At the PBE0-D3(BJ)//ωB97X-D3(BJ) level, the gas-phase ion-pair formation e⁻ + TaMeCl3 → TaCl3⁺ + CH3⁻ + e⁻ (remark: not checked against measurements) shows a thermochemical threshold energy at 0 K of 10.46 eV.
At the rev-vdW-DF2 level, a 5-layer stack of WSe2 in AbA CaC AcA CaC AcA stacking (sites lettered from the bottom, anions in capitals) (remark: not checked against measurements) shows a spacing between the facing atomic planes of layers 1 and 2 (from the bottom) of 3.187 Å, a spacing between the facing atomic planes of layers 2 and 3 (from the bottom) of 3.179 Å, a spacing between the facing atomic planes of layers 3 and 4 (from the bottom) of 3.179 Å and a spacing between the facing atomic planes of layers 4 and 5 (from the bottom) of 3.178 Å.
According to ωB97X-D3(BJ), gaseous AlMeEt⁺ (singlet, cation of: ethyl(methyl)aluminium) has a zero-point energy of 2.749 eV.
At the rev-vdW-DF2//r2SCAN+rVV10 level, the removal of one surface atom as SiCl2(g) on H-terminated Si(100)-(2×1), one H per dimer atom, after substituting Cl for 1.7 H per nm² (1.18 nm² slab cell) (remark: not checked against measurements; an upper bound) shows a removal energy (at the easiest site found, with any ligands taken from the surface) of 5.02 eV.
At the r2SCAN molecular dynamics level, one impact of a neutral 4 eV Xe atom on clean (111)-oriented platinum surface (incident axis tilted 45° from the surface normal, two top-layer Pt atoms 1.63 and 1.95 Å off axis, slab T = 0 K) (remark: one trajectory, not a mean) shows a kinetic energy of the atoms that stay (at the run's end, after 520 fs) of 0.50 eV, a gain in potential energy (at the run's end, after 520 fs) of 0.61 eV and an energy carried off by the damping that stands for the surrounding solid (at the run's end, after 520 fs) of 0.52 eV.
At the a mean-field microkinetic model on r2SCAN+rVV10//rev-vdW-DF2 (worse than guessing on published processes) level, thermal ALD of Ir on Ir(111) from Ir(C2H4)2(acac), then H2O (doses: 10 Pa for 2 s then 100 Pa for 10 s, with 5 s purges, acac: acetylacetonate) (remark: this model missed its lab check; the model has no sink for the precursor's carbon, so any that stays limits growth; self-limited growth) shows a net Ir growth per cycle (300 °C) of 1.6 atoms/nm² and a net Ir growth per cycle (400 °C) of 2.1 atoms/nm².
According to HSE06 on r2SCAN geometries, interstitially incorporated Ca in amorphous Ta₂O₅ (charge state +2, EF at midgap, averaged over the lowest-energy site of each cell) (remark: not checked against measurements; a learned potential made the glass) has a solution energy (against a free Ca atom) of -7.97 eV.
According to PBEsol + Boltzmann transport with electron-phonon scattering, Li₂MgIn [Fm3̄m] (remark: the same calculation in r2SCAN missed its lab check on Hall coefficients for a constant mean free path) has an ordinary weak-field Hall coefficient at 295 K (negative if electron-like) of 1.37 ×10⁻¹⁰ m³/C and a phonon-limited Hall mobility at 295 K of 15 cm²/(V s).
According to ωB97M-V//ωB97X-D3(BJ), the gas-phase dissociation AlMe(NEt2)⁻ → Al(NEt2) + CH3⁻ (remark: not checked against measurements) has a dissociation energy at 0 K of 2.60 eV.
At the r2SCAN-D4/SMD//B3LYP-D4 level, the aqueous reaction with reactants H₂O and Zr(OH)₃(NHZrF₃) and products Zr(OH)₃(NH₂) and ZrF₃(OH) (1 M undissociated species in pure water, implicit solvent only) (remark: checked against only a few measurements) shows a Gibbs energy of reaction at 25 °C of -67.0 kJ/mol.
According to r2SCAN+rVV10, tetragonal (P42/nmc) Hf₀.₅Zr₀.₅O₂ doped with 12.5 at.% Ce (cation basis) (0 GPa, Hf₁₄Zr₁₄Ce₄O₆₄ quasirandom supercell, single configuration) has a density of 8.160 g/cm³ and an effective polar phonon frequency of 183 cm-1.
At the r2SCAN+rVV10 level, PEt3 adsorbed on hydroxylated α-Al2O3(0001), with 15.3 bridging OH per nm² (adsorbed without dissociation, 0.73/nm²) shows a deformation energy of the surface of 0.05 eV, a deformation energy of the adsorbate of 0.01 eV, an interaction energy of the deformed adsorbate and surface of -0.83 eV and a nonlocal dispersion term of the adsorption energy of -0.41 eV.
According to ωB97M-V/SMD//B3LYP-D4, aqueous-phase scission of the silicon–germanium bond in SiH₂(OH)-Ge(GeH₃)₃ (a molecular model for SiGe) by the F⁻ ion (3 extra explicit H2O, [etchant] = 1 M, associative pathway) (remark: this method missed its lab check) has an electronic energy of the reactant complex relative to the separated reactants of -48.6 kJ/mol, an electronic energy of the first transition state relative to the separated reactants (Si-F forms) of -22.1 kJ/mol, an electronic energy of the first intermediate relative to the separated reactants (adduct) of -57.2 kJ/mol, an electronic energy of the second transition state relative to the separated reactants (Si-Ge breaks) of -51.2 kJ/mol, an electronic energy of the second intermediate relative to the separated reactants (with the bond broken and a new group on the center) of -74.9 kJ/mol and an electronic energy of the third transition state relative to the separated reactants (H transfer) of -36.2 kJ/mol.
According to PBEsol with a finer k-mesh on r2SCAN+rVV10 geometries, the NbN(110)/wz-AlN(0001)/NbN(110) stack in short circuit (tFE = 8 cation layers, NbN (rock salt) strained to the FE, abrupt interfaces, single domain) (remark: the same calculation in r2SCAN+rVV10 missed its lab check; includes any change in the interface's bonding) has a change in the electron barrier on polarization switching (pointing away from the electrode minus toward it) of 0.65 eV.
According to HSE06 hybrid DFT, an Y atom occupying a Si lattice site in beta-Si₃N₄ (charge 0, spin 1/2, about Cs symmetry, nucleus: Si with 4 N at 1.73 to 1.75 Å, 3.32 Å from the atom with the most spin, mean of 4 alike) has a net spin on the atom (in its Voronoi cell) of 0.000 electrons, a net p spin on the atom (in its PAW sphere) of -0.001 electrons and a net d spin on the atom (in its PAW sphere) of 0.001 electrons.
According to r2SCAN + T-matrix and Boltzmann transport, an As atom occupying an O lattice site in corundum-type Ga₂O₃ (q = -1, w/o free-carrier scattering, directional avg.) (remark: this method missed its lab check on dopants that give free carriers; the defect's scattering is probably a little low) has a lattice thermal conductivity at 300 K (1e17 defects/cm³) of 16.3 W/(m K), a lattice thermal conductivity at 300 K (1e18 defects/cm³) of 16.2 W/(m K), a lattice thermal conductivity at 300 K (1e19 defects/cm³) of 15.4 W/(m K), a lattice thermal conductivity at 300 K (1e20 defects/cm³) of 11.4 W/(m K) and a lattice thermal conductivity at 300 K (1e21 defects/cm³) of 5.62 W/(m K).